Computed values

With r²SCAN, we obtain for a (102) slab of Ga6AgSr (space group No. 123) a work function of 4.17 eV.

Calculations on Sc2TeO6 (space group No. 150) with G0W0 from r²SCAN (with r²SCAN's spin-orbit coupling added) yield a calculated least direct gap by G0W0 with spin-orbit coupling of 5.87 eV and a calculated excess of the least direct gap over the band gap by G0W0 with spin-orbit coupling of 0.13 eV.